Simulation summary

* wurtzite AlN, vacancy-zinc pair (V_Al–Zn_Al), total magnetic moment 3 μB for q = -1 and 2 μB for q = -2: HISS (remark: the spin is unsure; the pair isn't bound at some charges; such values missed their lab check) relaxation energy in charge state -1, from the equilibrium geometry of charge state -2 0.80 eV, Huang–Rhys S of the final charge state -1 after a vertical transition at the geometry of charge state -2 12, effective phonon energy ħΩ in charge state -1, along the -1/-2 configuration coordinate 60 meV, relaxation energy in charge state -2, from the equilibrium geometry of charge state -1 0.85 eV, Huang–Rhys S of the final charge state -2 after a vertical transition at the geometry of charge state -1 12, effective phonon energy ħΩ in charge state -2, along the -1/-2 configuration coordinate 63 meV
* bilayer of GaSe-type Ga2SeTe (Se-Ga-Ga-Te from the bottom) on GaSe-type Ga2SeTe (Te-Ga-Ga-Se from the bottom) in AbbA AbbA stacking, stacking sequence read from the bottom up, capital letters denote anions: r2SCAN+rVV10 (remark: not checked against measurements) E_rel (reference: AbbA BccB stacking) 80.30 meV per unit cell, distance from the top atomic plane of the lower layer to the bottom atomic plane of the upper layer 3.994 Å